{"formula": "GeNi2Si", "sg": "P2_1, no. 4", "xc": "OFR2", "density of states within about 0.4 eV of the Fermi energy [states/eV per atom]": 0.413}